DFT results

Cu adatom on Rh(111) by GGA-PBEsol -> shortest distance to an Rh atom at the most stable adsorption site 2.47 Å, vertical distance above the outermost atom of the clean surface, at the minimum-energy site 1.91 Å, Bader charge at the preferred adsorption site 0.18 e, abs(μ_spin) on the adatom (Hirshfeld, lowest site) 0.00 μ_B, energy in the hcp hollow less that in the fcc hollow 0.027 eV
a single Ir adatom on two layers of pseudomorphic Rh on Ir(111) by GGA-PBEsol (remark: functionals disagree on its spin; the added element's arrangement is assumed) -> adatom–Rh bond length (shortest) at the lowest-barrier diffusion transition state 2.35 Å, saddle-point height over the outermost atom of the clean surface, lowest-energy hopping path 1.79 Å, q_Bader(TS), lowest-barrier hop -0.12 e, adatom spin moment magnitude (Hirshfeld) at the lowest-barrier hopping saddle point 0.68 μ_B
isolated Ru adatom on a monolayer of Rh grown pseudomorphically on Ru(0001) by r2SCAN+rVV10 (remark: the added element's arrangement is assumed) -> shortest distance to an Rh atom at the most stable adsorption site 2.46 Å, vertical distance above the outermost atom of the clean surface, at the minimum-energy site 1.88 Å, Bader charge at the preferred adsorption site 0.24 e, abs(μ_spin) on the adatom (Hirshfeld, lowest site) 2.50 μ_B, energy in the hcp hollow less that in the fcc hollow -0.123 eV
Cu/Rh(2 ML)/Cu(111) with the overlayer pseudomorphic, single adatom by r2SCAN+rVV10 (remark: the adatom is partly embedded, or the surface buckles under it; probably depends on the cell's size; the slab's magnetism may be an artefact; the added element's arrangement is assumed) -> shortest distance to an Rh atom at the most stable adsorption site 2.50 Å, vertical distance above the outermost atom of the clean surface, at the minimum-energy site 1.56 Å, Bader charge at the preferred adsorption site 0.21 e, abs(μ_spin) on the adatom (Hirshfeld, lowest site) 0.02 μ_B